{"compound": "FeRaO3", "space_group": "P4/mbm", "method": "DFT (r2SCAN)", "formation energy [eV/atom]": -2.07}
{"compound": "Co2CaGeN", "space_group": "Cmcm", "system": "(1 1 2) surface plane", "method": "DFT (r2SCAN)", "E_vac − E_F [eV]": 3.94}
{"compound": "Sn2CoO5", "space_group": "Cmcm", "method": "r²SCAN+U", "magnetic moment [Bohr magnetons per atom]": 0.00}
{"compound": "Ti6CN", "space_group": "P-31c", "method": "DFT (r2SCAN)", "average volume per atom [Å³/atom]": 14.1}
{"compound": "WThB4", "space_group": "Cmmm", "system": "(0 1 0) surface plane", "method": "DFT (r2SCAN)", "specific surface energy [J/m2]": 2.33}
{"compound": "Heusler VFe2Si", "system": "double counting: fixed, bands: r2scan, kelvin: 600", "method": "r²SCAN+DMFT at 600 K with a fixed double counting", "proportion of states on the magnetic ions at the poorer edge of the DMFT band gap, defined as 0 if the gap is absent or set by a broad band [%]": 0.00}
{"compound": "CoSb2O3Br2", "space_group": "P-1", "method": "r²SCAN+U+rVV10", "average volume per atom [Å³/atom]": 20.3}
{"compound": "CrSi2-type Sn2Hf", "method": "DFT (r2SCAN)", "formation energy [eV/atom]": -0.26}
{"compound": "Ga2O3 (gallium(III) oxide)", "space_group": "Cc", "method": "hybrid DFT (HSE06)", "magnetic moment [Bohr magnetons per atom]": 0.00}
{"compound": "Th2C2As", "space_group": "C2/c", "method": "DFT (r2SCAN)", "incompressibility [GPa]": 109}
{"compound": "Ni2Fe5", "space_group": "C2/m", "system": "double counting: fixed, bands: r2scan, kelvin: 600", "method": "r²SCAN+DMFT at 600 K with a fixed double counting", "proportion of states on the magnetic ions at the poorer edge of the DMFT band gap, defined as 0 if the gap is absent or set by a broad band [%]": 0.00, "average long-lived magnetic moment of the Fe atoms from DMFT [μ_B]": 1.93}
{"compound": "V5RbSe8", "space_group": "C2/m", "method": "r²SCAN+rVV10", "mass density [g/cm³]": 5.47, "energy relative to competing phases [meV/atom]": -3, "atomisation energy per atom [eV/atom]": 4.44, "DOS(E_F) [per eV per atom]": 0.21}